Within r2SCAN+U+rVV10, F6FeO6Ta2W (R-3, No. 148) (remark: the magnetic order is undecided) is found to have a maximum local magnetic moment of 3.47 μB, a saturation magnetisation μ_0M_s of 0.21 T and a ferromagnetic stabilization energy relative to the lowest competing magnetic order of 0.0 meV per magnetic atom.